DFT results

Crystal  Space group  Theory  Result
Pb5AuCl12  C2/m  r2SCAN+rVV10  average QTAIM atomic volume of Pb 25.1 Å3; average QTAIM atomic volume of Au 21.4 Å3; average QTAIM atomic volume of Cl 31.3 Å3
La2AuAl7  P4mm, tetragonal  r2SCAN meta-GGA  modulus of rigidity 47.4 GPa; Young modulus 119 GPa; Poisson ratio (ν) 0.26; crystal density 5.24 g cm⁻³; modulus of hydrostatic compression 81.9 GPa; universal anisotropy 0.20
PrOs2B2  Fddd  r2SCAN meta-GGA  main component Vzz of the EFG tensor at B -1.30 ×10²¹ V/m²; EFG asymmetry parameter η at the B site 0.71; unsigned quadrupole coupling constant (QCC) of B 1.27 MHz; frequency of the uppermost B NQR line 0.687 MHz
Y2AlSi2  Immm, orthorhombic  r2SCAN meta-GGA  absorption cross section per unit volume of a small sphere in water from 400 to 700 nm 13 μm²/μm³; absorption cross section per unit volume of a small sphere in water from 700 to 1350 nm 4.7 μm²/μm³
Ca2Ni3IrGe4  P-4m2, tetragonal  r2SCAN meta-GGA  computed energy gap 0.00 eV
SrNi4C  P6/mmm  r2SCAN meta-GGA  ΔHf 0.00 eV atom⁻¹
LaInS2  P6_3/mmc, hexagonal  r2SCAN meta-GGA  bandgap (r2SCAN, SOC not included) 1.59 eV
CaCu3Cr2Sb2O12  Pn-3, cubic  r2SCAN+U  ΔHf -1.81 eV atom⁻¹
C9H12N4O2S  C2/m  r2SCAN+rVV10  VB1–VB2 splitting 0.22 eV
Pd6PtZn5  Immm, orthorhombic  r2SCAN meta-GGA  computed SOC-corrected band gap 0.00 eV
Rb2Ni2PoO6  C2/m, monoclinic  r2SCAN+U shifted to the HSE06 gap  RI (λ = 589 nm, ⊥ ab plane) 1.91; na(589 nm) 2.09; refractive index along the b axis at 589 nm 2.10
AlC3NS2Cl5  P-1, triclinic  r2SCAN+rVV10  Bader partial charge averaged over Al sites 2.46 e; Bader partial charge averaged over C sites 0.22 e; Bader partial charge averaged over N sites -1.33 e; Bader partial charge averaged over S sites 0.76 e; Bader partial charge averaged over Cl sites -0.66 e
CaAuZn3  Cmcm, orthorhombic  r2SCAN meta-GGA  reflectance (λ = 450 nm) 75 %; reflectance (λ = 550 nm) 79 %; reflectance (λ = 633 nm) 79 %; reflectance (λ = 650 nm) 78 %
MnBO3  R-3, rhombohedral  r2SCAN+U  ΔHf -2.33 eV atom⁻¹
Ba3In4Bi4  Immm, orthorhombic  r2SCAN+rVV10  ε1 at 633 nm 3.5; Im(ε) at 633 nm 20
Ti5AuZn4  Pmmm  r2SCAN meta-GGA  V/N 15.7 Å3/atom